Computed values

Task: estimate the r2SCAN+U+rVV10 result for Mn2Br3Cl (space group C2/m).
Answer: layer net moment 10 μB per formula unit, layer thickness between outermost nuclei 3.28 Å, layer spacing in the crystal 6.20 Å and shortest contact between layers 3.83 Å

Q: What does r2SCAN+rVV10 give for PuIBr (space group C2/m)?
A: The layer net moment is 6 μB per formula unit, the layer thickness between outermost nuclei is 4.26 Å, the layer strain when freed is -0.3 %, the layer spacing in the crystal is 7.14 Å and the shortest contact between layers is 3.99 Å.

Task: estimate the r2SCAN+U+rVV10 result for CoFeBrCl4 (space group C2/m).
Answer: layer net moment 2 μB per formula unit, layer thickness between outermost nuclei 3.34 Å, layer spacing in the crystal 5.89 Å and shortest contact between layers 3.51 Å

Task: estimate the r2SCAN+rVV10 result for Ba4RhSe (space group C2/m).
Answer: layer net moment 1.7 μB per formula unit, layer thickness between outermost nuclei 3.32 Å, layer spacing in the crystal 7.41 Å and shortest contact between layers 4.76 Å

Q: What does r2SCAN+rVV10 give for Mn2Te2S (space group R-3m)?
A: The layer net moment is 8.06 μB per formula unit, the layer thickness between outermost nuclei is 6.36 Å, the layer strain when freed is -0.4 %, the layer spacing in the crystal is 9.78 Å and the shortest contact between layers is 4.06 Å.

Task: estimate the r2SCAN+rVV10 result for Ba4PdPt (space group C2/m).
Answer: layer net moment 0.40 μB per formula unit, layer thickness between outermost nuclei 3.31 Å, layer spacing in the crystal 7.52 Å and shortest contact between layers 4.86 Å

Q: What does r2SCAN+rVV10 give for RuBr2F (space group Immm)?
A: The layer net moment is 1 μB per formula unit, the layer thickness between outermost nuclei is 3.39 Å, the layer spacing in the crystal is 5.93 Å and the shortest contact between layers is 3.72 Å.

Q: What does r2SCAN+U+rVV10 give for CaCo2Mn4O12 (space group P1)?
A: The layer net moment is 12 μB per formula unit, the layer thickness between outermost nuclei is 7.38 Å, the layer strain when freed is 0.0 %, the layer spacing in the crystal is 9.89 Å and the shortest contact between layers is 3.00 Å.